ThZn3Ga (space group I4mm) / DFT-r2SCAN / R at λ = 450 nm 61 % / R at λ = 550 nm 55 % / R at λ = 633 nm 59 % / R at λ = 650 nm 58 %